## Cs₂Sb₃Te₆(001) surface (C2/m, No. 12)
r2SCAN+rVV10 results
work function φ: 1.6 eV

## Zn₄MnHf₅(105) surface (P4/mmm, No. 123), NM calculation
DFT-r2SCAN results
work function φ: 4.3 eV